{"compound": "bixbyite In2O3", "system": "N on the O site, charge 0, spin 1/2, about C1 symmetry, nucleus: In with 5 O at 2.14 to 2.27 Å and 1 N at 2.18 Å, 2.18 Å from the atom with the most spin", "method": "hybrid DFT (HSE06)", "e²Qq/h of ¹¹⁵In [MHz]": -88.5, "EFG asymmetry parameter η": 0.55, "net spin within the atom's Voronoi cell [electrons]": -0.006, "s contribution to the site's PAW-sphere spin magnetisation [electrons]": -0.006, "atomic p spin population ρp (PAW sphere) [electrons]": -0.006, "d-projected spin magnetization within the atom's PAW sphere [electrons]": 0.001}